DFT results

[r2SCAN+rVV10] Na3Cu3SeS2 (Cmcm): theoretical Kane energy at the minimum direct band gap = 3.38 eV
[r2SCAN+rVV10] RbKZrTe3 (C2/m): theoretical Kane energy at the minimum direct band gap = 0.00 eV
[r2SCAN] MgGa(CN2)2(OH) (P1), gap: HSE06, wavelength: 589, thickness: 500: theoretical Kane energy at the minimum direct band gap = 0.00 eV